NaGaTe₂ (space group P3m1) by r2SCAN+rVV10 → net magnetization 0.00 Bohr magnetons per atom
Sc₂Al₅Si (space group P4/mmm) by r2SCAN+rVV10 → net magnetization 0.00 Bohr magnetons per atom